Calculated properties

[PET-OMat-S (machine-learned potential)] Cd4Zn4Se7Te (space group Pmm2, No. 25), +1.5% shear deformation between [001] and [100]: strain-induced change in total energy = 0.491 meV/atom, shear stress = 0.394 GPa
[MACE-MPA-0 (machine-learned potential)] BaCaTi2O6 (space group Pmm2, No. 25), (100) biaxial strain, ε = +2.4%: strain-induced change in total energy = 6.384 meV/atom, mean biaxial stress (tension positive) = 3.018 GPa
[SevenNet-l3i5 (machine-learned potential)] Co3N (space group P6322), -1% biaxial strain in the (11-20) plane: strain-induced change in total energy = 1.011 meV/atom, mean biaxial stress (tension positive) = -1.612 GPa
[GFN1-xTB (tight binding)] In4Al2P5As (space group P3m1, No. 156), (0001) biaxial strain, ε = -1.6%: strain-induced change in total energy = 4.853 meV/atom, mean biaxial stress (tension positive) = -1.973 GPa
[r²SCAN] Ag2CO3 (space group P21/m, No. 11), ε_[001] = +1%, uniaxial: strain-induced change in total energy = 0.098 meV/atom, tension-positive uniaxial stress = 0.352 GPa
[r²SCAN] HfNiAl (space group P-62m, No. 189), ε_[1-100] = -3.6%, uniaxial (remark: doubtful): strain-induced change in total energy = 5.214 meV/atom
[PET-OMat-S (machine-learned potential)] Pb4Sn3S7 (space group Imm2), -1.5% uniaxial strain along [100]: strain-induced change in total energy = 0.934 meV/atom, tension-positive uniaxial stress = -0.752 GPa
[GGA-PBEsol] Pb4SnSe3Te2 (space group I4mm), +1% biaxial strain in the (001) plane: strain-induced change in total energy = 2.427 meV/atom, mean biaxial stress (tension positive) = 1.286 GPa
[MACE-MPA-0 (machine-learned potential)] La3Mg4Lu (space group P4/mmm, No. 123), (001) biaxial strain, ε = +2.25%: strain-induced change in total energy = 4.491 meV/atom, mean biaxial stress (tension positive) = 1.107 GPa
[r²SCAN] PbTi3O7 (space group P21/m, No. 11), ε_[010] = +3%, uniaxial: strain-induced change in total energy = 7.303 meV/atom, tension-positive uniaxial stress = 6.480 GPa
[MACE-MPA-0 (machine-learned potential)] RhCo3Ni2 (space group Amm2, No. 38), (001) biaxial strain, ε = -1.2%: strain-induced change in total energy = 4.065 meV/atom, mean biaxial stress (tension positive) = -4.804 GPa
[r2SCAN+D3(BJ)] In4PbGe3Te4 (space group Pm), +0.75% biaxial strain in the (001) plane: strain-induced change in total energy = 0.913 meV/atom, mean biaxial stress (tension positive) = 0.481 GPa